Simulation summary

formula & space group & system & theory & half the trace of the surface stress tensor (tensile positive) [N/m] \\
\hline
GaIn$_3$Rh$_4$ & P4/mmm & (104) face, GaIn3Rh4-terminated, with GaIn3Rh4 beneath & r2SCAN & 3.3 \\